DFT results

Q: What does rev-vdW-DF2 give for the band of the Si-O stretch of O bonded to Hf and Si (mixed with the Hf-O stretch of O bonded to Hf and Si; one mode per cell) at the reacting site after the step O-HfCl3* + H2S → O-HfCl2(SH)* + HCl (earlier: HfCl4 binds at O-H and loses Cl as HCl) on α-cristobalite SiO2(101) with a single-silanol density of 4.9 nm⁻² (computational cell 1.6 nm² in area) (remark: the product may have lower forms)?
A: The d_avg of the bonds involved in the stretching mode is 1.629 Å.

Task: estimate the r2SCAN+rVV10 result for the band of the symmetric Al-C stretch of CH3 bonded to Al (one mode per cell) at the reacting site after the step Si-H* + AlMe3 → Si-AlMe2* + CH4 on H-terminated Si(100)-(2×1) (one H per dimer atom) (computational cell 1.2 nm² in area) (remark: the product may have lower forms).
Answer: d_avg of the bonds involved in the stretching mode 1.951 Å, Cartesian IFC between the bonded atoms in the bond direction 12.2 eV/Å² and contrib. of named motion to band 76 %

Q: What does DFT (PBEsol) give for the band of the symmetric N-H stretch of weakly hydrogen-bonded NH2 bonded to Si (2 modes per cell) at the reacting site after the step N-MoF5* + NH3 → N-MoF4(NH2)* + HF (earlier: MoF6 binds at N-H and loses F as HF; one surface proton had also moved) on β-Si3N4(0001) (NH2: 6.0 nm⁻², NH: 6.0 nm⁻²) (computational cell 1.5 nm² in area) (remark: the product may have lower forms)?
A: The d_avg of the bonds involved in the stretching mode is 1.022 Å.

Task: estimate the rev-vdW-DF2 result for the band of the symmetric Mo-O stretch of OH bonded to three Mo (one mode per cell) at the reacting site before the step OH* → O* + H* (earlier: OH is adsorbed alone) on bare Mo(110) (1.1 nm² cell).
Answer: d_avg of the bonds involved in the stretching mode 2.178 Å